Simulation summary

[r²SCAN] a-InGaO (In:Ga = 2:1), O atom (bonded to 2 In and 1 Ga; 3.00 Å from the defect) at an O vacancy (charge +2; the missing O was bonded to 3 In and 1 Ga; nearest metals In at 2.1 Å, Ga at 2.1 Å, In at 2.4 Å, In at 2.7 Å and Ga at 3.1 Å) (remark: such values missed their lab check; a learned potential made the glass): C_Q (e²qQ/h) of ¹⁷O = 4.75 MHz, asymmetry parameter of the nuclear quadrupole interaction = 0.33
[RPBE//rev-vdW-DF2] adsorbed cyclo[C(CH)CHCHCHCH] on the Si-terminated PtSi(011) surface (axes b < a < c) (remark: the same calculation in rev-vdW-DF2 missed its lab check): formation energy relative to CH4(g) and H2(g) = 7.80 eV